Simulation summary

scalar-relativistic r2SCAN gives an isolated pair of neutral Na and Ge atoms (lowest electronic state found, classical scattering by the repulsive part of the potential, Na striking Ge at rest, by laboratory energy) (remark: not checked against measurements) a −(1/N)(dE/dx)_n at E = 132 eV of 138 eV Å², a −(1/N)(dE/dx)_n at E = 395 eV of 245 eV Å², a −(1/N)(dE/dx)_n at E = 1317 eV of 393 eV Å² and a −(1/N)(dE/dx)_n at E = 3950 eV of 536 eV Å².
scalar-relativistic r2SCAN predicts that a two-atom system of uncharged Mn and Re in free space (lowest electronic state obtained, classical binary collision, repulsive part of the potential only, rhenium on manganese at rest, incident energy in the lab frame) (remark: not checked against measurements) has a −(1/N)(dE/dx)_n at E = 439 eV of 596 eV Å², a −(1/N)(dE/dx)_n at E = 1317 eV of 1200 eV Å², a −(1/N)(dE/dx)_n at E = 4389 eV of 2360 eV Å² and a −(1/N)(dE/dx)_n at E = 13168 eV of 3930 eV Å².
scalar-relativistic r2SCAN gives an isolated pair of neutral Fe and Nb atoms (lowest electronic state found, classical scattering by the repulsive part of the potential, Nb striking Fe at rest, by laboratory energy) (remark: not checked against measurements) a −(1/N)(dE/dx)_n at E = 266 eV of 437 eV Å², a −(1/N)(dE/dx)_n at E = 799 eV of 865 eV Å², a −(1/N)(dE/dx)_n at E = 2664 eV of 1680 eV Å² and a −(1/N)(dE/dx)_n at E = 7991 eV of 2650 eV Å².
scalar-relativistic r2SCAN gives a two-atom system of uncharged V and Ni in free space (lowest electronic state obtained, classical binary collision, repulsive part of the potential only, vanadium on nickel at rest, incident energy in the lab frame) (remark: not checked against measurements) a −(1/N)(dE/dx)_n at E = 187 eV of 278 eV Å², a −(1/N)(dE/dx)_n at E = 560 eV of 520 eV Å², a −(1/N)(dE/dx)_n at E = 1868 eV of 943 eV Å² and a −(1/N)(dE/dx)_n at E = 5604 eV of 1480 eV Å².
scalar-relativistic r2SCAN gives a two-atom system of uncharged Ti and I in free space (lowest electronic state obtained, classical binary collision, repulsive part of the potential only, titanium on iodine at rest, incident energy in the lab frame) (remark: not checked against measurements) a −(1/N)(dE/dx)_n at E = 138 eV of 266 eV Å², a −(1/N)(dE/dx)_n at E = 413 eV of 482 eV Å², a −(1/N)(dE/dx)_n at E = 1377 eV of 812 eV Å² and a −(1/N)(dE/dx)_n at E = 4132 eV of 1240 eV Å².
scalar-relativistic r2SCAN predicts that a two-atom system of uncharged Cu and Re in free space (lowest electronic state obtained, classical binary collision, repulsive part of the potential only, copper on rhenium at rest, incident energy in the lab frame) (remark: not checked against measurements) has a −(1/N)(dE/dx)_n at E = 134 eV of 214 eV Å², a −(1/N)(dE/dx)_n at E = 402 eV of 417 eV Å², a −(1/N)(dE/dx)_n at E = 1341 eV of 809 eV Å² and a −(1/N)(dE/dx)_n at E = 4024 eV of 1380 eV Å².
scalar-relativistic r2SCAN predicts that a two-atom system of uncharged Rb and Ba in free space (lowest electronic state obtained, classical binary collision, repulsive part of the potential only, rubidium on barium at rest, incident energy in the lab frame) (remark: not checked against measurements) has a −(1/N)(dE/dx)_n at E = 162 eV of 468 eV Å², a −(1/N)(dE/dx)_n at E = 487 eV of 832 eV Å², a −(1/N)(dE/dx)_n at E = 1622 eV of 1450 eV Å² and a −(1/N)(dE/dx)_n at E = 4867 eV of 2300 eV Å².
scalar-relativistic r2SCAN predicts that a two-atom system of uncharged Li and K in free space (lowest electronic state obtained, classical binary collision, repulsive part of the potential only, lithium on potassium at rest, incident energy in the lab frame) (remark: not checked against measurements) has a −(1/N)(dE/dx)_n at E = 118 eV of 52.5 eV Å², a −(1/N)(dE/dx)_n at E = 353 eV of 68.7 eV Å², a −(1/N)(dE/dx)_n at E = 1178 eV of 85.3 eV Å² and a −(1/N)(dE/dx)_n at E = 3533 eV of 83.1 eV Å².
scalar-relativistic r2SCAN predicts that a two-atom system of uncharged B and Ge in free space (lowest electronic state obtained, classical binary collision, repulsive part of the potential only, germanium on boron at rest, incident energy in the lab frame) (remark: not checked against measurements) has a −(1/N)(dE/dx)_n at E = 772 eV of 359 eV Å², a −(1/N)(dE/dx)_n at E = 2316 eV of 576 eV Å², a −(1/N)(dE/dx)_n at E = 7719 eV of 873 eV Å² and a −(1/N)(dE/dx)_n at E = 23156 eV of 1040 eV Å².
scalar-relativistic r2SCAN predicts that a two-atom system of uncharged Ti and Pb in free space (lowest electronic state obtained, classical binary collision, repulsive part of the potential only, lead on titanium at rest, incident energy in the lab frame) (remark: not checked against measurements) has a −(1/N)(dE/dx)_n at E = 533 eV of 805 eV Å², a −(1/N)(dE/dx)_n at E = 1599 eV of 1480 eV Å², a −(1/N)(dE/dx)_n at E = 5329 eV of 2650 eV Å² and a −(1/N)(dE/dx)_n at E = 15986 eV of 4240 eV Å².
scalar-relativistic r2SCAN predicts that an isolated pair of neutral F and Mn atoms (lowest electronic state found, classical scattering by the repulsive part of the potential, Mn striking F at rest, by laboratory energy) (remark: not checked against measurements) has a −(1/N)(dE/dx)_n at E = 389 eV of 325 eV Å², a −(1/N)(dE/dx)_n at E = 1168 eV of 551 eV Å², a −(1/N)(dE/dx)_n at E = 3892 eV of 919 eV Å² and a −(1/N)(dE/dx)_n at E = 11675 eV of 1210 eV Å².
scalar-relativistic r2SCAN gives a two-atom system of uncharged Sc and Se in free space (lowest electronic state obtained, classical binary collision, repulsive part of the potential only, selenium on scandium at rest, incident energy in the lab frame) (remark: not checked against measurements) a −(1/N)(dE/dx)_n at E = 276 eV of 504 eV Å², a −(1/N)(dE/dx)_n at E = 827 eV of 906 eV Å², a −(1/N)(dE/dx)_n at E = 2757 eV of 1480 eV Å² and a −(1/N)(dE/dx)_n at E = 8270 eV of 2210 eV Å².
scalar-relativistic r2SCAN gives a two-atom system of uncharged Be and Sr in free space (lowest electronic state obtained, classical binary collision, repulsive part of the potential only, beryllium on strontium at rest, incident energy in the lab frame) (remark: not checked against measurements) a −(1/N)(dE/dx)_n at E = 110 eV of 45.1 eV Å², a −(1/N)(dE/dx)_n at E = 331 eV of 68.3 eV Å², a −(1/N)(dE/dx)_n at E = 1103 eV of 96.3 eV Å² and a −(1/N)(dE/dx)_n at E = 3309 eV of 111 eV Å².
scalar-relativistic r2SCAN predicts that a two-atom system of uncharged Li and Pd in free space (lowest electronic state obtained, classical binary collision, repulsive part of the potential only, palladium on lithium at rest, incident energy in the lab frame) (remark: not checked against measurements) has a −(1/N)(dE/dx)_n at E = 1633 eV of 359 eV Å², a −(1/N)(dE/dx)_n at E = 4900 eV of 573 eV Å², a −(1/N)(dE/dx)_n at E = 16334 eV of 843 eV Å² and a −(1/N)(dE/dx)_n at E = 49003 eV of 1010 eV Å².
scalar-relativistic r2SCAN predicts that a two-atom system of uncharged Mo and Ta in free space (lowest electronic state obtained, classical binary collision, repulsive part of the potential only, molybdenum on tantalum at rest, incident energy in the lab frame) (remark: not checked against measurements) has a −(1/N)(dE/dx)_n at E = 153 eV of 320 eV Å², a −(1/N)(dE/dx)_n at E = 459 eV of 656 eV Å², a −(1/N)(dE/dx)_n at E = 1530 eV of 1310 eV Å² and a −(1/N)(dE/dx)_n at E = 4591 eV of 2200 eV Å².
scalar-relativistic r2SCAN gives an isolated pair of neutral Co and Pt atoms (lowest electronic state found, classical scattering by the repulsive part of the potential, Pt striking Co at rest, by laboratory energy) (remark: not checked against measurements) a −(1/N)(dE/dx)_n at E = 431 eV of 640 eV Å², a −(1/N)(dE/dx)_n at E = 1293 eV of 1260 eV Å², a −(1/N)(dE/dx)_n at E = 4310 eV of 2440 eV Å² and a −(1/N)(dE/dx)_n at E = 12931 eV of 4130 eV Å².
scalar-relativistic r2SCAN gives an isolated pair of neutral As and Y atoms (lowest electronic state found, classical scattering by the repulsive part of the potential, As striking Y at rest, by laboratory energy) (remark: not checked against measurements) a −(1/N)(dE/dx)_n at E = 184 eV of 417 eV Å², a −(1/N)(dE/dx)_n at E = 553 eV of 760 eV Å², a −(1/N)(dE/dx)_n at E = 1843 eV of 1340 eV Å² and a −(1/N)(dE/dx)_n at E = 5528 eV of 2140 eV Å².
scalar-relativistic r2SCAN gives a two-atom system of uncharged Ca and Tc in free space (lowest electronic state obtained, classical binary collision, repulsive part of the potential only, calcium on technetium at rest, incident energy in the lab frame) (remark: not checked against measurements) a −(1/N)(dE/dx)_n at E = 141 eV of 223 eV Å², a −(1/N)(dE/dx)_n at E = 423 eV of 419 eV Å², a −(1/N)(dE/dx)_n at E = 1409 eV of 761 eV Å² and a −(1/N)(dE/dx)_n at E = 4228 eV of 1130 eV Å².
scalar-relativistic r2SCAN gives a two-atom system of uncharged Na and Xe in free space (lowest electronic state obtained, classical binary collision, repulsive part of the potential only, sodium on xenon at rest, incident energy in the lab frame) (remark: not checked against measurements; the basis may hold a barely bound electron too tightly) a −(1/N)(dE/dx)_n at E = 3525 eV of 470 eV Å².
scalar-relativistic r2SCAN predicts that a two-atom system of uncharged Be and Sb in free space (lowest electronic state obtained, classical binary collision, repulsive part of the potential only, antimony on beryllium at rest, incident energy in the lab frame) (remark: not checked against measurements) has a −(1/N)(dE/dx)_n at E = 1451 eV of 470 eV Å², a −(1/N)(dE/dx)_n at E = 4353 eV of 767 eV Å², a −(1/N)(dE/dx)_n at E = 14511 eV of 1120 eV Å² and a −(1/N)(dE/dx)_n at E = 43532 eV of 1390 eV Å².
scalar-relativistic r2SCAN predicts that an isolated pair of neutral F and Nb atoms (lowest electronic state found, classical scattering by the repulsive part of the potential, Nb striking F at rest, by laboratory energy) (remark: not checked against measurements) has a −(1/N)(dE/dx)_n at E = 589 eV of 446 eV Å², a −(1/N)(dE/dx)_n at E = 1767 eV of 821 eV Å², a −(1/N)(dE/dx)_n at E = 5890 eV of 1400 eV Å² and a −(1/N)(dE/dx)_n at E = 17671 eV of 1910 eV Å².
scalar-relativistic r2SCAN predicts that a two-atom system of uncharged B and C in free space (lowest electronic state obtained, classical binary collision, repulsive part of the potential only, carbon on boron at rest, incident energy in the lab frame) (remark: not checked against measurements) has a −(1/N)(dE/dx)_n at E = 211 eV of 110 eV Å², a −(1/N)(dE/dx)_n at E = 633 eV of 142 eV Å², a −(1/N)(dE/dx)_n at E = 2111 eV of 164 eV Å² and a −(1/N)(dE/dx)_n at E = 6333 eV of 148 eV Å².
scalar-relativistic r2SCAN gives an isolated pair of neutral Ne and In atoms (lowest electronic state found, classical scattering by the repulsive part of the potential, Ne striking In at rest, by laboratory energy) (remark: not checked against measurements) a −(1/N)(dE/dx)_n at E = 118 eV of 103 eV Å², a −(1/N)(dE/dx)_n at E = 353 eV of 182 eV Å², a −(1/N)(dE/dx)_n at E = 1176 eV of 297 eV Å² and a −(1/N)(dE/dx)_n at E = 3527 eV of 418 eV Å².
scalar-relativistic r2SCAN gives an isolated pair of neutral Al and Xe atoms (lowest electronic state found, classical scattering by the repulsive part of the potential, Xe striking Al at rest, by laboratory energy) (remark: not checked against measurements) a −(1/N)(dE/dx)_n at E = 587 eV of 745 eV Å², a −(1/N)(dE/dx)_n at E = 1760 eV of 1240 eV Å², a −(1/N)(dE/dx)_n at E = 5866 eV of 2060 eV Å² and a −(1/N)(dE/dx)_n at E = 17598 eV of 2890 eV Å².
scalar-relativistic r2SCAN predicts that a two-atom system of uncharged P and Zr in free space (lowest electronic state obtained, classical binary collision, repulsive part of the potential only, phosphorus on zirconium at rest, incident energy in the lab frame) (remark: not checked against measurements) has a −(1/N)(dE/dx)_n at E = 134 eV of 197 eV Å², a −(1/N)(dE/dx)_n at E = 402 eV of 355 eV Å², a −(1/N)(dE/dx)_n at E = 1340 eV of 569 eV Å² and a −(1/N)(dE/dx)_n at E = 4019 eV of 813 eV Å².
scalar-relativistic r2SCAN gives a two-atom system of uncharged K and V in free space (lowest electronic state obtained, classical binary collision, repulsive part of the potential only, potassium on vanadium at rest, incident energy in the lab frame) (remark: not checked against measurements) a −(1/N)(dE/dx)_n at E = 177 eV of 290 eV Å², a −(1/N)(dE/dx)_n at E = 530 eV of 498 eV Å², a −(1/N)(dE/dx)_n at E = 1768 eV of 830 eV Å² and a −(1/N)(dE/dx)_n at E = 5303 eV of 1150 eV Å².
scalar-relativistic r2SCAN predicts that a two-atom system of uncharged N and P in free space (lowest electronic state obtained, classical binary collision, repulsive part of the potential only, phosphorus on nitrogen at rest, incident energy in the lab frame) (remark: not checked against measurements) has a −(1/N)(dE/dx)_n at E = 321 eV of 277 eV Å², a −(1/N)(dE/dx)_n at E = 963 eV of 430 eV Å², a −(1/N)(dE/dx)_n at E = 3211 eV of 590 eV Å² and a −(1/N)(dE/dx)_n at E = 9634 eV of 683 eV Å².
scalar-relativistic r2SCAN predicts that an isolated pair of neutral O and Pb atoms (lowest electronic state found, classical scattering by the repulsive part of the potential, Pb striking O at rest, by laboratory energy) (remark: not checked against measurements) has a −(1/N)(dE/dx)_n at E = 1395 eV of 621 eV Å², a −(1/N)(dE/dx)_n at E = 4185 eV of 1120 eV Å², a −(1/N)(dE/dx)_n at E = 13951 eV of 1920 eV Å² and a −(1/N)(dE/dx)_n at E = 41852 eV of 2760 eV Å².
scalar-relativistic r2SCAN predicts that a two-atom system of uncharged C and Ba in free space (lowest electronic state obtained, classical binary collision, repulsive part of the potential only, carbon on barium at rest, incident energy in the lab frame) (remark: not checked against measurements) has a −(1/N)(dE/dx)_n at E = 109 eV of 48.4 eV Å², a −(1/N)(dE/dx)_n at E = 326 eV of 83.2 eV Å², a −(1/N)(dE/dx)_n at E = 1087 eV of 130 eV Å² and a −(1/N)(dE/dx)_n at E = 3262 eV of 170 eV Å².
scalar-relativistic r2SCAN gives a two-atom system of uncharged K and Tc in free space (lowest electronic state obtained, classical binary collision, repulsive part of the potential only, potassium on technetium at rest, incident energy in the lab frame) (remark: not checked against measurements) a −(1/N)(dE/dx)_n at E = 140 eV of 225 eV Å², a −(1/N)(dE/dx)_n at E = 420 eV of 415 eV Å², a −(1/N)(dE/dx)_n at E = 1399 eV of 736 eV Å² and a −(1/N)(dE/dx)_n at E = 4198 eV of 1080 eV Å².
scalar-relativistic r2SCAN predicts that a two-atom system of uncharged Cd and Sb in free space (lowest electronic state obtained, classical binary collision, repulsive part of the potential only, antimony on cadmium at rest, incident energy in the lab frame) (remark: not checked against measurements) has a −(1/N)(dE/dx)_n at E = 208 eV of 566 eV Å², a −(1/N)(dE/dx)_n at E = 625 eV of 1120 eV Å², a −(1/N)(dE/dx)_n at E = 2083 eV of 2100 eV Å² and a −(1/N)(dE/dx)_n at E = 6249 eV of 3420 eV Å².
scalar-relativistic r2SCAN predicts that an isolated pair of neutral Sc and Ni atoms (lowest electronic state found, classical scattering by the repulsive part of the potential, Ni striking Sc at rest, by laboratory energy) (remark: not checked against measurements) has a −(1/N)(dE/dx)_n at E = 231 eV of 336 eV Å², a −(1/N)(dE/dx)_n at E = 692 eV of 622 eV Å², a −(1/N)(dE/dx)_n at E = 2306 eV of 1130 eV Å² and a −(1/N)(dE/dx)_n at E = 6917 eV of 1720 eV Å².